Simulation summary

InGa5Sb3As3 (P3m1, #156) by HSE06 (remark: doubtful: it includes the strain energy of another functional's geometry) -> enthalpy of formation -0.30 eV/atom
Ti4SbN2S (P-6m2, #187), keeping the Ti4AsN2S lattice by r²SCAN -> ρ(300 K) 20.3 μΩ·cm